According to RPBE//rev-vdW-DF2, the reaction Al(N(CH3)2)2* + CuI* → Al(N(CH3)2)2I* + Cu* on Al/Cu-terminated θ-CuAl2(101) (remark: the surface itself rearranges) has an activation energy relative to the separately adsorbed reactants of 0.16 eV.

At the rev-vdW-DF2 level, the reaction of adsorbed Al(CH3)3F with adsorbed PtF5 to form adsorbed Al(CH3)2F and Pt(CH3)F5 on Pt(111) (remark: this method missed its lab check; a bond is so stretched that an adsorbate may be little more than its pieces; a lower minimum lies just before the saddle; only an estimate, as no saddle converged) shows an activation energy relative to the separately adsorbed reactants of 1.10 eV.

At the rev-vdW-DF2 level, O* + NH3* → OH* + NH2* on Al-terminated Ni2Al3(10-11) (remark: this method missed its lab check) shows an activation energy relative to the separately adsorbed reactants of 0.40 eV.

At the RPBE//rev-vdW-DF2 level, the reaction Si2H6* + F* → SiH3SiH2* + HF* on Si-terminated MnP-type RhSi(011) (axes b < a < c) precovered with 10.1 F per nm² (1.58 nm² cell) (remark: the surface itself rearranges; an adsorbed state may be short-lived; the layer has a lower arrangement that the search missed; the barrier may be too high, as the path starts above the reactants' lowest state; the layer rearranges into a lower form than its reference; may include a further rebuilding of the surface; a lower path, on which other bonds change too, may exist) shows an activation energy relative to the separately adsorbed reactants of 3.00 eV.

At the r2SCAN+rVV10//rev-vdW-DF2 level, the surface reaction CHCCCHCCHO(ads) + O(ads) → CHCCCHCCO(ads) + OH(ads) on Ir(100) (remark: the same calculation in rev-vdW-DF2 missed its lab check; close to its periodic image, so may depend on the cell's size) shows an activation energy relative to the separately adsorbed reactants of 1.85 eV.

At the r2SCAN+rVV10//rev-vdW-DF2 level, the reaction RhF6* + Si* → RhF5* + SiF* on Rh(111) precovered with 9.9 Si per nm² (1.01 nm² cell) (remark: the same calculation in rev-vdW-DF2 missed its lab check on clean surfaces' barriers; an adsorbed state may be short-lived; it may split as it lands; the surface itself rearranges; only an estimate, as no saddle converged; the slab's lower magnetic state isn't used) shows an activation energy relative to the separately adsorbed reactants of 0.55 eV.

At the RPBE//rev-vdW-DF2 level, the reaction ZrF2* + H* → ZrF* + HF* on Al-terminated D023-ZrAl3(110) (remark: the saddle is only one stage's, and another may be higher; DFT didn't follow the whole path) shows an activation energy relative to the separately adsorbed reactants of 2.20 eV.

At the r2SCAN+rVV10//rev-vdW-DF2 level, the reaction AlH2* + CuI* → AlH2I* + Cu* on Al/Cu-terminated η2-CuAl(001) (axes b < c < a) (remark: the same calculation in rev-vdW-DF2 missed its lab check; the saddle is only one stage's, and another may be higher; DFT didn't follow the whole path) shows an activation energy relative to the separately adsorbed reactants of 0.60 eV.

According to RPBE//rev-vdW-DF2, the reaction N2H4* + F* → NH2NH* + HF* on Ru(0001) precovered with 11.8 F per nm² (1.02 nm² cell) has an activation energy relative to the separately adsorbed reactants of 1.22 eV.

At the RPBE//rev-vdW-DF2 level, Ta(CH3)NCl2* + H* → TaNCl2* + CH4* on the N-terminated ε-TaN(10-11) surface shows an activation energy relative to the separately adsorbed reactants of 1.72 eV.

At the r2SCAN+rVV10//rev-vdW-DF2 level, the reaction SiCH3* + H* → CH4* + Si* on Sc/Si-terminated ScSi(010) (axes c < a < b) (remark: the same calculation in rev-vdW-DF2 missed its lab check; only an estimate, as no saddle converged) shows an activation energy relative to the separately adsorbed reactants of 1.08 eV.

At the RPBE//rev-vdW-DF2 level, adsorbed TaI5 reacting with adsorbed Si to give adsorbed TaI4 plus adsorbed SiI on the Si-terminated (10-12) surface of TaSi2 precovered with 11.8 Si per nm² (1.53 nm² cell) (remark: an adsorbed state may be short-lived; the surface itself rearranges; the barrier may be too high, as the path starts above the reactants' lowest state) shows an activation energy relative to the separately adsorbed reactants of 0.69 eV.